First-principles data

Task: estimate the SevenNet-0 (machine-learned potential) result for orthorhombic ZrNbCN (space group Pmma, orthorhombic).
Answer: shear modulus (Hill average) 103.2 GPa, Young's modulus (Hill average) 273.4 GPa, Poisson's ratio (Hill average) 0.325, longitudinal speed of sound in a polycrystal 7.374 km/s, transverse speed of sound in a polycrystal 3.756 km/s and elastic Debye temperature 548.4 K

Task: estimate the PET-OMat-S (machine-learned potential) result for Ag2SiSTe2 (space group Cmc21).
Answer: shear modulus (Hill average) 11.75 GPa, Young's modulus (Hill average) 32.13 GPa, highest zone-centre vibration of the computed cell 412.3 cm⁻¹, Poisson's ratio (Hill average) 0.368, longitudinal speed of sound in a polycrystal 3.243 km/s and transverse speed of sound in a polycrystal 1.483 km/s

Task: estimate the MACE-MPA-0 (machine-learned potential) result for orthorhombic MoIrCo₂ (space group Amm2, orthorhombic).
Answer: shear modulus (Hill average) 135.7 GPa, Young's modulus (Hill average) 347.4 GPa, highest zone-centre vibration of the computed cell 218.5 cm⁻¹, Poisson's ratio (Hill average) 0.280, longitudinal speed of sound in a polycrystal 5.802 km/s and transverse speed of sound in a polycrystal 3.205 km/s

Q: What does PET-OMAD-S (machine-learned potential) give for CsSbS2 (space group R3m)?
A: The shear modulus (Hill average) is 20.45 GPa, the Young's modulus (Hill average) is 52.37 GPa, the elastic constant C11 is 61.91 GPa, the elastic constant C12 is 25.80 GPa, the elastic constant C13 is 26.48 GPa and the elastic constant C33 is 79.24 GPa.

Task: estimate the rigid-ion Morse (force field) result for rock-salt ZnO (space group Fm-3m).
Answer: shear modulus (Hill average) 114.2 GPa, Young's modulus (Hill average) 285.7 GPa, elastic constant C11 326.5 GPa, elastic constant C12 123.6 GPa, elastic constant C44 123.6 GPa and Poisson's ratio (Hill average) 0.251
Measurements on ZnO (P63mc) find a shear modulus of 44.2 GPa, a Young's modulus of 127 GPa and a Poisson's ratio of 0.34.

Q: What does PET-OMat-S (machine-learned potential) give for monoclinic Sr₂Ni₄GaGe (space group P2₁/m, monoclinic) (superlattice, 2/2 stacking)?
A: The shear modulus (Hill average) is 24.88 GPa, the Young's modulus (Hill average) is 65.16 GPa, the Poisson's ratio (Hill average) is 0.309, the longitudinal speed of sound in a polycrystal is 3.914 km/s, the transverse speed of sound in a polycrystal is 2.056 km/s and the elastic Debye temperature is 254.4 K.

Q: What does MACE-MPA-0 (machine-learned potential) give for tetragonal In₂SeS (space group P4/mmm, tetragonal) (superlattice, 1/1 stacking)?
A: The shear modulus (Hill average) is 16.15 GPa, the Young's modulus (Hill average) is 40.61 GPa, the Poisson's ratio (Hill average) is 0.257, the longitudinal speed of sound in a polycrystal is 2.930 km/s, the transverse speed of sound in a polycrystal is 1.675 km/s and the elastic Debye temperature is 190.6 K.